First-principles data

orthorhombic manganese gallium silicide Mn₂GaSi in Cmcm by r2SCAN (remark: the magnetic order is undecided) => net magnetization 1.39 μ_B/atom
Zr2PON in P4/nmm by r2SCAN+rVV10 => net magnetization 0.00 μ_B/atom
hexagonal thulium telluride TmTe in P6₃/mmc by r2SCAN (remark: 4f moments left out) => net magnetization 0.23 μ_B/atom
triclinic gallium phosphide Ga₃P₄ in P1 by r2SCAN+rVV10 => net magnetization 0.00 μ_B/atom
orthorhombic platinum silver oxide Pt₃AgO in Pmmm by r2SCAN (remark: the magnetic order is undecided) => net magnetization 0.07 μ_B/atom
YPO4 in P21/c by r2SCAN => net magnetization 0.00 μ_B/atom
hexagonal ruthenium boride Ru₂B₃ in P6₃/mmc by revTPSS => net magnetization 0.00 μ_B/atom
Cs3RbGeSi3 in P-43n by r2SCAN => net magnetization 0.00 μ_B/atom
monoclinic yttrium platinum selenide Y₂PtSe₄ in C2/m by r2SCAN+rVV10 => net magnetization 0.00 μ_B/atom
VSe5 in C2221 by r2SCAN+rVV10 => net magnetization 0.00 μ_B/atom
orthorhombic bismuth rhodium oxide BiRhO₃ in Cmcm by r2SCAN+rVV10 => net magnetization 0.00 μ_B/atom
La2Mg3N4 in P63/mmc by r2SCAN => net magnetization 0.00 μ_B/atom